Simulation summary

Q: What does PBEsol give for AgLiF₄ (P2₁/c, #14) (+1.5% uniaxial deformation along [100])?
A: The length of lattice vector a is 5.453 Å, the cell parameter along the b axis is 7.331 Å, the lattice parameter c is 8.983 Å, the ρ is 3.927 g/cm^3, the avg. NN distance rNN is 1.913 Å and the shortest Ag–X distance (X in the first shell) is 1.910 Å.